According to r²SCAN, Ti [R3̄m, no. 166] has an Im ε_inter at ħω = 0.5 eV of 49, an Im ε_inter at ħω = 0.75 eV of 47, an Im ε_inter at ħω = 1 eV of 45, an Im ε_inter at ħω = 1.25 eV of 33, an Im ε_inter at ħω = 1.5 eV of 28 and an Im ε_inter at ħω = 2 eV of 24.
At the r²SCAN level, Sc3Co2Pt [P4/mmm] shows an Im ε_inter at ħω = 3 eV of 15 and an Im ε_inter at ħω = 5 eV of 10.
At the r²SCAN level, YPdPtIn [P3̄m1, no. 164] shows an Im ε_inter at ħω = 0.5 eV of 90, an Im ε_inter at ħω = 0.75 eV of 47, an Im ε_inter at ħω = 1 eV of 27, an Im ε_inter at ħω = 1.25 eV of 18, an Im ε_inter at ħω = 1.5 eV of 12 and an Im ε_inter at ħω = 2 eV of 10.
At the r²SCAN level, Y3Pd4Sn4 [Immm] shows an Im ε_inter at ħω = 3 eV of 13 and an Im ε_inter at ħω = 5 eV of 7.5.
At the r²SCAN level, ScZr₂Ge₂ [P4/mbm, no. 127] shows an Im ε_inter at ħω = 0.5 eV of 43, an Im ε_inter at ħω = 0.75 eV of 34, an Im ε_inter at ħω = 1 eV of 33, an Im ε_inter at ħω = 1.25 eV of 25, an Im ε_inter at ħω = 1.5 eV of 17 and an Im ε_inter at ħω = 2 eV of 17.
According to r²SCAN, BaCaPd₄In₂ [P6̄m2, no. 187] has an Im ε_inter at ħω = 0.5 eV of 80, an Im ε_inter at ħω = 0.75 eV of 27, an Im ε_inter at ħω = 1 eV of 13, an Im ε_inter at ħω = 1.25 eV of 7.1, an Im ε_inter at ħω = 1.5 eV of 5.2 and an Im ε_inter at ħω = 2 eV of 8.1.
According to r²SCAN+rVV10, SrSbAs [Pm, no. 6] has an Im ε_inter at ħω = 0.5 eV of 7.4, an Im ε_inter at ħω = 0.75 eV of 5.9, an Im ε_inter at ħω = 1 eV of 6.5, an Im ε_inter at ħω = 1.25 eV of 8.9, an Im ε_inter at ħω = 1.5 eV of 15 and an Im ε_inter at ħω = 2 eV of 14.
According to r²SCAN, HfFe2Si2 [I4/mmm] has an Im ε_inter at ħω = 0.5 eV of 60, an Im ε_inter at ħω = 0.75 eV of 48, an Im ε_inter at ħω = 1 eV of 37, an Im ε_inter at ħω = 1.25 eV of 31, an Im ε_inter at ħω = 1.5 eV of 23 and an Im ε_inter at ħω = 2 eV of 25.
At the r²SCAN level, ZrAu₄Zn₃ [R3̄m, no. 166] shows an Im ε_inter at ħω = 3 eV of 12 and an Im ε_inter at ħω = 5 eV of 6.2.
At the r²SCAN level, MgZr₃NiIr₂Al₂ [Amm2, no. 38] shows an Im ε_inter at ħω = 0.5 eV of 94, an Im ε_inter at ħω = 0.75 eV of 35, an Im ε_inter at ħω = 1 eV of 31, an Im ε_inter at ħω = 1.25 eV of 32, an Im ε_inter at ħω = 1.5 eV of 30 and an Im ε_inter at ħω = 2 eV of 26.
According to r²SCAN, A15 Mo₃Pt has an Im ε_inter at ħω = 3 eV of 24 and an Im ε_inter at ħω = 5 eV of 14.
According to r²SCAN, HfTaNi₆ [P6̄m2, no. 187] has an Im ε_inter at ħω = 0.5 eV of 17, an Im ε_inter at ħω = 0.75 eV of 24, an Im ε_inter at ħω = 1 eV of 20, an Im ε_inter at ħω = 1.25 eV of 38, an Im ε_inter at ħω = 1.5 eV of 42 and an Im ε_inter at ħω = 2 eV of 32.
According to r²SCAN, Mg3Ag5Sn [P63/mcm] has an Im ε_inter at ħω = 3 eV of 6.8 and an Im ε_inter at ħω = 5 eV of 2.4.
According to r²SCAN, ZrTi₄Co₅ [P4/mmm, no. 123] has an Im ε_inter at ħω = 3 eV of 26 and an Im ε_inter at ħω = 5 eV of 9.6.
According to r²SCAN, Mg8In2Bi [C2/m] has an Im ε_inter at ħω = 0.5 eV of 137, an Im ε_inter at ħω = 0.75 eV of 81, an Im ε_inter at ħω = 1 eV of 63, an Im ε_inter at ħω = 1.25 eV of 42, an Im ε_inter at ħω = 1.5 eV of 33 and an Im ε_inter at ħω = 2 eV of 21.
At the r²SCAN level, IrZnBi [I4/mmm, no. 139] shows an Im ε_inter at ħω = 0.5 eV of 71, an Im ε_inter at ħω = 0.75 eV of 48, an Im ε_inter at ħω = 1 eV of 39, an Im ε_inter at ħω = 1.25 eV of 36, an Im ε_inter at ħω = 1.5 eV of 28 and an Im ε_inter at ħω = 2 eV of 27.
According to r²SCAN, La₂YInC [P4/mmm, no. 123] has an Im ε_inter at ħω = 0.5 eV of 28, an Im ε_inter at ħω = 0.75 eV of 23, an Im ε_inter at ħω = 1 eV of 21, an Im ε_inter at ħω = 1.25 eV of 22, an Im ε_inter at ħω = 1.5 eV of 22 and an Im ε_inter at ħω = 2 eV of 17.
According to r²SCAN, Sc₄BiAsTe₂ [P2/m, no. 10] has an Im ε_inter at ħω = 0.5 eV of 7.0, an Im ε_inter at ħω = 0.75 eV of 7.1, an Im ε_inter at ħω = 1 eV of 10, an Im ε_inter at ħω = 1.25 eV of 9.2, an Im ε_inter at ħω = 1.5 eV of 9.8 and an Im ε_inter at ħω = 2 eV of 9.1.
At the r²SCAN level, CaSi [Pnma, no. 62] shows an Im ε_inter at ħω = 3 eV of 11 and an Im ε_inter at ħω = 5 eV of 6.8.
At the r²SCAN level, Ca₃NiGa₃Ge₂ [P6̄2m, no. 189] shows an Im ε_inter at ħω = 3 eV of 14 and an Im ε_inter at ħω = 5 eV of 6.0.
At the r²SCAN level, Ba₃Pt₈Cu [R3m, no. 160] shows an Im ε_inter at ħω = 0.5 eV of 37, an Im ε_inter at ħω = 0.75 eV of 27, an Im ε_inter at ħω = 1 eV of 20, an Im ε_inter at ħω = 1.25 eV of 21, an Im ε_inter at ħω = 1.5 eV of 24 and an Im ε_inter at ħω = 2 eV of 22.
At the r²SCAN level, Fr₂NaCdF₆ [Fm3̄m, no. 225] shows an Im ε_inter at ħω = 0.5 eV of 0.32, an Im ε_inter at ħω = 0.75 eV of 1.6, an Im ε_inter at ħω = 1 eV of 0.85, an Im ε_inter at ħω = 1.25 eV of 1.5, an Im ε_inter at ħω = 1.5 eV of 0.10 and an Im ε_inter at ħω = 2 eV of 3.0.
According to r²SCAN, Y2GaSi2 [P4/mbm] has an Im ε_inter at ħω = 0.5 eV of 38, an Im ε_inter at ħω = 0.75 eV of 35, an Im ε_inter at ħω = 1 eV of 27, an Im ε_inter at ħω = 1.25 eV of 23, an Im ε_inter at ħω = 1.5 eV of 22 and an Im ε_inter at ħω = 2 eV of 23.
According to r²SCAN, YCo₃Zn₂ [P6/mmm, no. 191] has an Im ε_inter at ħω = 3 eV of 12 and an Im ε_inter at ħω = 5 eV of 5.7.
According to r²SCAN, ScHf₃Co₂ [Pmc2₁, no. 26] has an Im ε_inter at ħω = 0.5 eV of 51, an Im ε_inter at ħω = 0.75 eV of 27, an Im ε_inter at ħω = 1 eV of 21, an Im ε_inter at ħω = 1.25 eV of 21, an Im ε_inter at ħω = 1.5 eV of 23 and an Im ε_inter at ħω = 2 eV of 22.
At the r²SCAN level, Pd₄Al₃ [R3̄, no. 148] shows an Im ε_inter at ħω = 3 eV of 4.9 and an Im ε_inter at ħω = 5 eV of 6.2.
According to r²SCAN, Y₅SbS₄ [Immm, no. 71] has an Im ε_inter at ħω = 0.5 eV of 41, an Im ε_inter at ħω = 0.75 eV of 15, an Im ε_inter at ħω = 1 eV of 7.2, an Im ε_inter at ħω = 1.25 eV of 3.9, an Im ε_inter at ħω = 1.5 eV of 3.0 and an Im ε_inter at ħω = 2 eV of 2.1.
According to r²SCAN+rVV10, Y₃ScTe₄ [Cmmm, no. 65] has an Im ε_inter at ħω = 0.5 eV of 10, an Im ε_inter at ħω = 0.75 eV of 4.7, an Im ε_inter at ħω = 1 eV of 3.9, an Im ε_inter at ħω = 1.25 eV of 3.3, an Im ε_inter at ħω = 1.5 eV of 2.8 and an Im ε_inter at ħω = 2 eV of 2.5.
According to r²SCAN, Zn₂Sn₂As₃N [C2, no. 5] has an Im ε_inter at ħω = 0.5 eV of 3.0, an Im ε_inter at ħω = 0.75 eV of 2.9, an Im ε_inter at ħω = 1 eV of 3.1, an Im ε_inter at ħω = 1.25 eV of 3.4, an Im ε_inter at ħω = 1.5 eV of 5.0 and an Im ε_inter at ħω = 2 eV of 9.0.
At the r²SCAN level, La2ZrIrP2O2 [P-4m2] shows an Im ε_inter at ħω = 3 eV of 6.5 and an Im ε_inter at ħω = 5 eV of 7.6.
According to r²SCAN, NiPdAuZn [F-43m] has an Im ε_inter at ħω = 3 eV of 11 and an Im ε_inter at ħω = 5 eV of 5.7.
At the r²SCAN+rVV10 level, La₄IrTeS₂ [P2/m, no. 10] shows an Im ε_inter at ħω = 0.5 eV of 29, an Im ε_inter at ħω = 0.75 eV of 18, an Im ε_inter at ħω = 1 eV of 9.1, an Im ε_inter at ħω = 1.25 eV of 6.8, an Im ε_inter at ħω = 1.5 eV of 6.0 and an Im ε_inter at ħω = 2 eV of 3.6.